According to PET-OMAD-S (machine-learned potential), CaY₂Se₄ (calcium yttrium selenide) (space group Imma) has a lowest Γ-point phonon frequency excluding acoustic modes (imaginary reported as negative) of 57.27 1/cm.

At the PBEsol level, Hf₅Ru₄Ni intermetallic (space group P4/mmm) shows a lowest Γ-point phonon frequency excluding acoustic modes (imaginary reported as negative) of 46.87 1/cm.

At the MACE-MPA-0 (machine-learned potential) level, ZrCs₂Cl₄Br₂ (space group C2/m) shows a lowest Γ-point phonon frequency excluding acoustic modes (imaginary reported as negative) of 27.08 1/cm.

At the rVV10 level, SnHf₂S₅Se (space group Cm) shows a lowest Γ-point phonon frequency excluding acoustic modes (imaginary reported as negative) of 40.81 1/cm.